Simulation summary

SevenNet-l3i5 (machine-learned potential) gives Cu2Ga2O5 in R3m, #160 an elastic constant C44 of 17.91 GPa, a Hill-averaged Poisson ratio of 0.431, a polycrystalline longitudinal sound velocity of 5.918 km s⁻¹, a polycrystalline shear wave velocity of 2.065 km s⁻¹ and a Debye temperature Θ_D from the average sound velocity of 311.6 K. SevenNet-0 (machine-learned potential) gives CaCu2Se2 in P-3m1 an elastic constant C44 of 5.70 GPa, a Hill-averaged Poisson ratio of 0.400, a polycrystalline longitudinal sound velocity of 3.787 km s⁻¹, a polycrystalline shear wave velocity of 1.548 km s⁻¹ and a Debye temperature Θ_D from the average sound velocity of 192.3 K.